First-principles data

PBE0 predicts that RbNa(N$_{3}$)$_{2}$ (Pnma) has a band gap by PBE0 of 6.03 eV.